- (2×1) dimer reconstruction of silicon (100) bearing one chemisorbed hydrogen atom on each dimer atom, reaction Si-H* + PCl3 → Si-PCl2* + HCl (ligand exchange on a hydrogen-ended surface), slab area 1.18 nm² per cell: HSE06-D3(BJ)//r2SCAN+rVV10 with a CCSD(T) cluster correction (remark: not checked against measurements) pre-reaction adsorption energy (negative = energetically favorable) -0.39 eV, final-state energy with the by-product desorbed, referenced to the isolated reactants -0.33 eV, net energy change for adsorption plus surface reaction, starting from separated reactants and excluding product desorption -0.47 eV, energy of desorption of the volatile reaction product 0.15 eV
- densified SiO$_{2}$ glass, reaction Si-O + H2 → Si-H + H-O of one molecule with one Si-O bond, one bond chosen as representative, 1.63 Å long, coordination 4 O at the attacked Si and 2 Si at the leaving O, angle at that O 131°: rev-vdW-DF2 on r2SCAN+rVV10 geometries (remark: not checked against measurements; the glass is a bond-switching model) energy of the unreacted molecule adjacent to the bond vs. the isolated molecule and guest-free glass 0.02 eV
- reaction NH* → H* + N* on Al/Co-terminated CoAl(110) precovered with 6.6 Al(CH3) per nm², cell cross-section 0.91 nm^2: harmonic transition-state theory on rev-vdW-DF2 (remark: this method missed its lab check on clean surfaces' barriers; an adsorbed state may be short-lived; the barrier may be too high, as the path starts above the reactants' lowest state; the layer rearranges into a higher form than its reference, and a lower one may exist) log10 of the forward rate coefficient in s⁻¹ at 200 °C -4.8, log10 of the forward rate coefficient in s⁻¹ at 300 °C -1.6, log10 of the forward rate coefficient in s⁻¹ at 400 °C 0.7
- Si on Hf's site near the interface of monoclinic HfO2(001) on amorphous SiO2, 3.9 Å from interface 1 on the m-HfO$_{2}$ side, 7-fold O-coordinated site: HSE06 hybrid DFT (remark: one site in one model; a metastable level; includes a wider rearrangement of the stack; involves a charge at which the stack's own anions bond to each other; this method missed its lab check) E(+2/+1) − E$_{v}$, m-HfO$_{2}$ 1.74 eV, ε(+2/+1) below the conduction band minimum of monoclinic HfO$_{2}$ 3.94 eV, Fermi level above the amorphous SiO$_{2}$ VBM at which charge states +2 and +1 have equal formation energy 2.30 eV, conduction band minimum of amorphous SiO$_{2}$ minus the (+2/+1) charge transition level 5.18 eV
- the intermediate in the aqueous cleavage of the Si-O bond of Si(GeH3)3-OH (a cluster model of SiGe) by F⁻, 3 further explicit waters, etchant at 1 mol/L, associative path; at this point: adduct: B3LYP-D4/C-PCM Si–O distance to the leaving group 1.714 Å, internuclear separation R(Si–F) of the new bond 1.808 Å, new bond–leaving group bond angle 88 deg
- Si dangling bond (backed by three C) with added SH near the interface of Al2O3 on 4H-SiC(0001), d = 0.9 Å into 4H-SiC, interface 1: Al$_{2}$O$_{3}$/Si-face 4H-SiC(0001): HSE06 hybrid DFT (remark: one site in one model; the site was built around H, so may be tight; a lower structure may be missing; the passivant also bonds to other atoms; the passivant doesn't stay bonded at the defect; the defect moves or rebonds away from this site; its depth differs with its charge; not checked against measurements) binding energy of SH at the defect relative to a free SH radical (positive if bound), same charge +1 before and after 0.25 eV, binding energy (positive if bound) relative to a free SH radical (Fermi level at the VBM of 4H-SiC) 0.97 eV
- (2×1) Ge(100) with Cl on every dimer atom, one each, etch step (*Ge)GeCl3 + Br(g) → *Ge• + GeBrCl3(g) (Br• breaking the last Ge-Ge back bond; once the site has reacted with 2 Cl2), 1.28 nm^2 surface supercell: RPBE//r2SCAN+rVV10 (remark: r2SCAN+rVV10 missed its lab check on barriers; includes the strain of a crowded layer; semilocal DFT tends to lower or remove radicals' barriers) activation energy E$_{a}$, referenced to the adsorbed state 0.50 eV, reverse reaction barrier with the products still adsorbed 4.52 eV
- CHCCCHCO(ads) → CHCCCH(ads) + CO(ads) on Ir(100): r2SCAN+rVV10//rev-vdW-DF2 (remark: not checked against measurements) reaction energy with each species adsorbed separately -1.37 eV
- amorphous oxide with a metal composition of In:Ga:Zn = 1:3:6, Ga atom (bonded to 4 O; 3.66 Å from the defect) at an O vacancy holding one H (charge -1; as H on metal; the missing O was bonded to 1 Ga and 3 Zn; nearest metals Zn at 1.7 Å, Ga at 1.8 Å, Zn at 2.1 Å, Zn at 2.1 Å and Ga at 3.4 Å): r2SCAN meta-GGA (remark: such values missed their lab check; a learned potential made the glass; it may ionize in a larger cell; metals trap two of the electrons, and in HSE06 such forms are almost never as stable as charge +1) gallium-71 quadrupolar coupling C_Q 19.6 MHz, electric field gradient asymmetry parameter 0.28
- GaAl3P4 (P-43m), Ag on Al's site, an ordered alloy: HSE06 hybrid DFT (remark: less sure for a partly filled d or f shell) (+/0) thermodynamic transition level above the valence band edge 0.20 eV, (+/0) thermodynamic transition level below the conduction band edge 2.11 eV, (0/-) thermodynamic transition level above the valence band edge 0.79 eV, (0/-) thermodynamic transition level below the conduction band edge 1.52 eV, (-/2-) thermodynamic transition level above the valence band edge 1.20 eV, (-/2-) thermodynamic transition level below the conduction band edge 1.11 eV
- alpha-aluminum(III) oxide, nitrogen–zinc defect pair (N$_{\mathrm{O}}$–Zn$_{\mathrm{Al}}$), charge 0, spin 1, about C1 symmetry, nucleus: O with 3 Al at 1.83 to 1.93 Å and 1 Zn at 2.14 Å, 2.68 Å from the atom with the most spin: HSE06 hybrid DFT principal component of A(¹⁷O) with the smallest absolute value -2.30 MHz, intermediate-magnitude principal value of the ¹⁷O hyperfine tensor -2.89 MHz, largest-magnitude principal value of the ¹⁷O hyperfine tensor -21.2 MHz, core contribution to the ¹⁷O Fermi contact term 5.05 MHz
- C (Fd-3m), B on C's site next to Si on C's site, charge 0, spin 1/2, about C3v symmetry, nucleus: C with 4 C at 1.53 to 1.54 Å, 4.8 Å from the atom with the most spin, mean of 3 alike: r2SCAN on HSE06 geometries atomic spin population (Voronoi partitioning) 0.007 electrons